Formula & Theory & Remark & Result \\
\hline
amorphous Ti78Si13Ta9 oxide & r²SCAN with HSE06's shift & a learned potential made the glass & calculated optical band gap E$_{g}$ from the Tauc plot 4.11 eV; refractive index at a wavelength of 633 nm 2.268 \\
glassy indium tin oxide (Sn/(In+Sn) = 0.43) & DFT (r2SCAN) & a learned potential made the glass & DC dielectric constant 15.9 \\
amorphous Si58Mg42 oxynitride with 41% N & r²SCAN with HSE06's shift & a learned potential made the glass & calculated optical band gap E$_{g}$ from the Tauc plot 4.94 eV; refractive index at a wavelength of 633 nm 1.782 \\
amorphous Y37La36Hf27 oxide & r²SCAN+rVV10 & a learned potential made the glass & mass density 6.709 g cm⁻³; elastic modulus (E) 106 GPa; average coordination number of the cations 6.40; average bond length d$_{avg}$ 2.316 Å; energy of formation from the elements -3.78 eV atom⁻¹ \\
glassy AlLaO$_{x}$ (Al:La = 62:38) & DFT (r2SCAN) & a learned potential made the glass & DC dielectric constant 14.2 \\
glassy Si$_{0.53}$Na$_{0.26}$Zr$_{0.12}$Ti$_{0.09}$O$_{1.61}$ & DFT (r2SCAN) & a learned potential made the glass & DC dielectric constant 7.57 \\
glassy SiNH (atomic ratio Si:N:H = 72:16:12, 2.440 g/cc) & r²SCAN+rVV10 & a learned potential made the glass & elastic modulus (E) 125 GPa; average coordination number 3.82; average bond length d$_{avg}$ 2.173 Å; energy of formation from the elements -0.0762 eV atom⁻¹; pressure P 2.2 GPa \\
amorphous Ge37Ga20S30Te13 & r²SCAN+rVV10 & a learned potential made the glass & mass density 4.482 g cm⁻³; elastic modulus (E) 46.1 GPa; average coordination number 3.34; average bond length d$_{avg}$ 2.458 Å; energy of formation from the elements -0.222 eV atom⁻¹ \\
glassy Te$_{0.66}$Ge$_{0.16}$As$_{0.09}$Si$_{0.09}$ & r²SCAN+rVV10 & a learned potential made the glass & mass density 5.128 g cm⁻³; elastic modulus (E) 20.4 GPa; average coordination number 2.61; average bond length d$_{avg}$ 2.625 Å; energy of formation from the elements 0.0573 eV atom⁻¹ \\
glassy Al$_{0.78}$Mg$_{0.22}$O$_{x}$ & r²SCAN with HSE06's shift & a learned potential made the glass & calculated optical band gap E$_{g}$ from the Tauc plot 5.24 eV; refractive index at a wavelength of 633 nm 1.664 \\
glassy Hf$_{0.5}$Si$_{0.3}$Ta$_{0.2}$O$_{2.1}$ & DFT (r2SCAN) & a learned potential made the glass & DC dielectric constant 12.3 \\
melt-quenched amorphous Co$_{0.82}$Hf$_{0.18}$ & DFT (r2SCAN) & a learned potential made the glass & mass density 10.61 g cm⁻³; average coordination number 12.5; average bond length d$_{avg}$ 2.621 Å; energy of formation from the elements -0.0542 eV atom⁻¹ \\
melt-quenched amorphous Fe$_{0.61}$P$_{0.25}$Co$_{0.14}$ & DFT (r2SCAN) & a learned potential made the glass & mass density 7.169 g cm⁻³; average coordination number 12.0; average bond length d$_{avg}$ 2.542 Å; energy of formation from the elements -0.164 eV atom⁻¹ \\
glassy indium zinc tin oxide (Zn/(In+Zn+Sn) = 0.2, Sn/(In+Zn+Sn) = 0.19) & r²SCAN+rVV10 & a learned potential made the glass & mass density 6.566 g cm⁻³; elastic modulus (E) 103 GPa; average coordination number of the cations 5.40; average bond length d$_{avg}$ 2.112 Å; energy of formation from the elements -1.73 eV atom⁻¹ \\
glassy Si$_{0.62}$B$_{0.21}$Al$_{0.17}$O$_{1.81}$ & r²SCAN+rVV10 & a learned potential made the glass & mass density 2.217 g cm⁻³; elastic modulus (E) 61.5 GPa; average coordination number of the cations 3.80; average bond length d$_{avg}$ 1.599 Å; energy of formation from the elements -2.89 eV atom⁻¹ \\
glassy Hf$_{0.57}$La$_{0.32}$Al$_{0.11}$O$_{1.78}$ & DFT (r2SCAN) & a learned potential made the glass & DC dielectric constant 20.4 \\